Relaxed structures from a DFT study of the reaction HCOOH* → HCOO* + H* on Mo(110) precovered with 5.3 I per nm²

They can include metastable forms and reference structures, such as a clean host or a free molecule. Learned potentials proposed many of the starting structures, and made any amorphous part.

A slab (I6Mo64), relaxed in rev-vdW-DF2 with the first 32 atoms held:
70
Lattice="10.9074 0 0 -3.6358 10.2836 0 0 0 25" pbc="T T F"
Mo 0 0 6
Mo 2.727 0 6
Mo 5.454 0 6
Mo 8.181 0 6
Mo -0.909 2.571 6
Mo 1.818 2.571 6
Mo 4.545 2.571 6
Mo 7.272 2.571 6
Mo -1.818 5.142 6
Mo 0.909 5.142 6
Mo 3.636 5.142 6
Mo 6.363 5.142 6
Mo -2.727 7.713 6
Mo 0 7.713 6
Mo 2.727 7.713 6
Mo 5.454 7.713 6
Mo 0.909 1.285 8.226
Mo 3.636 1.285 8.226
Mo 6.363 1.285 8.226
Mo 9.089 1.285 8.226
Mo 0 3.856 8.226
Mo 2.727 3.856 8.226
Mo 5.454 3.856 8.226
Mo 8.181 3.856 8.226
Mo -0.909 6.427 8.226
Mo 1.818 6.427 8.226
Mo 4.545 6.427 8.226
Mo 7.272 6.427 8.226
Mo -1.818 8.998 8.226
Mo 0.909 8.998 8.226
Mo 3.636 8.998 8.226
Mo 6.363 8.998 8.226
Mo 7.273 2.585 10.439
Mo 9.992 2.556 10.441
Mo 9.089 5.129 10.439
Mo 6.369 5.157 10.442
Mo 2.724 7.727 10.438
Mo -0.907 10.269 10.438
Mo 0 0.002 10.458
Mo 5.458 0.005 10.483
Mo 8.184 0.005 10.478
Mo 1.83 2.581 10.461
Mo 4.543 2.574 10.469
Mo 0.91 5.138 10.469
Mo 3.623 5.131 10.461
Mo -0.004 7.708 10.486
Mo 5.454 7.71 10.458
Mo 8.178 7.708 10.48
Mo 0.936 1.244 12.614
Mo 3.584 1.306 12.588
Mo 9.009 1.353 12.602
Mo 5.485 3.83 12.559
Mo -0.035 3.883 12.557
Mo 8.181 3.857 12.61
Mo 1.87 6.407 12.589
Mo 7.353 6.359 12.603
Mo 4.518 6.468 12.613
Mo -1.837 9.04 12.597
Mo 3.654 8.957 12.595
Mo 6.382 1.258 12.701
Mo 2.725 3.857 12.738
Mo -0.924 6.457 12.707
Mo 0.908 9.001 12.711
Mo 6.362 8.999 12.718
I 10.352 0.657 14.946
I 4.305 2.783 14.919
I 1.134 4.934 14.919
I 6.005 7.052 14.947
I -0.879 8.199 15.034
I 2.693 9.803 15.029
